DFT results

According to DFT (r2SCAN), monoclinic GaO4Ru in P21/c has a formation enthalpy of -1.47 eV per atom. At the DFT (r2SCAN) level, Ca2Pd7ZnP3 in I-4m2 shows a formation enthalpy of -0.84 eV per atom. According to DFT (r2SCAN), Cu2InAlS4 in I-4 has a formation enthalpy of -0.80 eV per atom. According to r2SCAN+rVV10, Cs4Mg3Cl10 in I4/mmm has a formation enthalpy of -2.34 eV per atom. According to DFT (r2SCAN), monoclinic LuO9Ta3 in P21 has a formation enthalpy of -3.29 eV per atom. At the DFT (r2SCAN) level, Ca5V3O12 in Pnma shows a formation enthalpy of -3.09 eV per atom. At the DFT (r2SCAN) level, orthorhombic Bi2Rh3Sn in Cmcm shows a formation enthalpy of -0.29 eV per atom. According to hybrid DFT (HSE06), rhombohedral AlSSi in R-3m has a formation enthalpy of -0.67 eV per atom. At the DFT (r2SCAN) level, cubic double perovskite CrO6Sr2Ta shows a formation enthalpy of -3.16 eV per atom. At the DFT (r2SCAN) level, orthorhombic Al2La2O7Sr in Cmcm shows a formation enthalpy of -3.52 eV per atom. At the DFT (r2SCAN) level, hexagonal CuHf5Pb3 in P63/mcm shows a formation enthalpy of -0.18 eV per atom. According to r2SCAN+rVV10, cubic GaPdSn in F-43m has a formation enthalpy of -0.40 eV per atom.